{"compound": "bare Ag(111)", "system": "ordered monolayer of the sulfonic acid C10H5F17O3S (R-SO3H → RSO3* + ½ H2, R = 1H,1H,2H,2H-perfluorodecyl), 2.32 molecules per nm², 1 per cell", "method": "optB88-vdW on rev-vdW-DF2 geometries", "remark": "not checked against measurements; noisy by about 0.05 eV", "work function of the uncoated surface [eV]": 4.80}
{"compound": "pristine Al(111)", "system": "ordered monolayer of the phosphonic acid C11H26NO3P (R-PO(OH)2 → RPO3H* + ½ H2, R = 11-aminoundecyl), 4.84 molecules per nm², 1 per cell", "method": "BEEF-vdW on rev-vdW-DF2 geometries", "remark": "not checked against measurements", "work function of the uncoated surface [eV]": 4.32}